Simulation summary

Within r²SCAN+rVV10, the band of the symmetric Si-Cl stretch of Cl bonded to Si (mixed with the skeletal bend at Si bonded to C, two Cl and O; one mode per cell) at the reacting site after the step O-H* + Si(nPr)Cl3 → O-Si(nPr)Cl2* + HCl on amorphous SiO₂ with 4.1 OH/nm² (cell covering 1.5 square nanometres) (remark: one small patch, and a learned potential made the glass; the product may have lower forms; less sure, as it couples to atoms that were held) is found to have a band composition (share of the assigned motion) of 56 %.